{"formula": "aluminum nitride AlN", "case": "complex of Si on the Al site and Ge on the Al site, charge -1, spin 1/2, about Cs symmetry, nucleus: N with 1 Si at 1.68 Å and 2 Al at 1.84 Å, 2.62 Å from the atom with the most spin", "xc": "HSE06 hybrid DFT", "remark": "this charge is never the stable one", "p-orbital spin population in the atom's PAW sphere [electrons]": 0.045}
{"formula": "bixbyite La2O3", "case": "S on the O site, Δμi = 0 for all elements, relative to the elemental phases", "xc": "rev-vdW-DF2 with HSE06 band edges", "remark": "not checked against measurements", "ΔHf (EF = E_VBM + Eg/2) [eV]": 3.09, "ground-state defect charge for EF − EV = Eg/2 [e]": 0.00}
{"formula": "hexagonal Ru", "sg": "P63/mmc", "case": "Ti-Cl complex (substitutional Ti and off-center substitutional Cl on two Ru sites), 96-atom host supercell", "xc": "PBEsol on rescaled r2SCAN geometries", "remark": "the same calculation in r2SCAN missed its lab check on indium's pairs in Cu and Ag; may include binding to the vacancy beside Cl", "binding energy of the lowest-energy configuration found (positive = attractive) [eV]": 0.355}
{"formula": "a-GaZnO (Ga:Zn = 1:1)", "case": "O atom (bonded to 1 Ga and 3 Zn at 1.87 to 2.21 Å), melt-quench model no. 5, without defects", "xc": "r2SCAN with semicore states", "remark": "such values missed their lab check; a learned potential made the glass", "¹⁷O quadrupole coupling C_Q (eQV_zz/h) [MHz]": -3.17}